First-principles data

formula & space group & case & method & remark & highest-frequency Γ mode without LO–TO splitting [cm^-1] \\
\hline
Cd4Zn2SeS3Te2 & C2 & -4.5% biaxial strain in the (001) plane & revPBE0 & without LO-TO splitting & 293 \\